LAK gives RuCo3Si4 (R3, No. 146) a theoretical band gap of 0.00 eV.
GFN1-xTB (tight binding) gives Ge9Sn (Imm2, No. 44) a density of states within about 0.2 eV of the Fermi level of 0.027 states/eV per atom, a shear modulus (Hill average) of 31.44 GPa and a Young's modulus (Hill average) of 81.90 GPa.
PBE+D3(BJ) predicts that Mo2S2SeTe (P3m1, No. 156) has a lattice constant a of 3.262 Å, a lattice constant c of 12.56 Å, a density of 6.638 g/cm³ and a mean distance to the nearest neighbour of 2.479 Å.
LDA predicts that In2TeS (Fmmm, No. 69) ((100)-plane biaxial strain: +2%, cell clamped out of plane) (remark: doubtful: the gap is so narrow that the bands may be crossed or inverted) has a theoretical band gap of 0.05 eV.
PBEsol gives InBAsP (Pmn21) (-2.4% biaxial strain in the (001) plane, other dimensions held) a mean distance to the nearest neighbour of 2.100 Å, a shortest distance from In to its first shell of neighbours of 2.461 Å and a longest distance from In to its first shell of neighbours of 2.579 Å.
r2SCAN+rVV10 gives Ni2CuSn (F-43m, No. 216) (P = 1.5 GPa) a density of states within about 0.2 eV of the Fermi level of 0.520 states/eV per atom and a mean Fermi velocity of 6.555 10⁵ m/s.
WC gives silver metaphosphate (R3m, No. 160) a hole mass (harmonic mean over directions) of 2.845 m_e.
PBE predicts that Cu2InGaO4 (Pnnm) (+1% biaxial strain in the (100) plane) has a lattice constant a of 5.501 Å, a lattice constant b of 11.72 Å, a lattice constant c of 3.218 Å, a density of 6.014 g/cm³, a mean distance to the nearest neighbour of 1.932 Å and a shortest distance from Cu to its first shell of neighbours of 1.872 Å.
LDA gives Na3NbSe4 (I-43m) a volume of 23.8 Å³/atom.
PBE gives TaWN2 (P-6m2, No. 187) a density of states within about 0.2 eV of the Fermi level of 0.419 states/eV per atom and a mean Fermi velocity of 5.576 10⁵ m/s.
PET-MAD-S 1.6 (machine-learned potential) gives LaZn3PAs2 (P-6m2, No. 187) a lowest optical phonon at the zone centre (negative if imaginary) of 37.87 cm⁻¹.
GFN1-xTB (tight binding) gives Ga5Al3P4As4 (Cm, No. 8) (remark: without LO-TO splitting) a top optical phonon of 398 cm-1.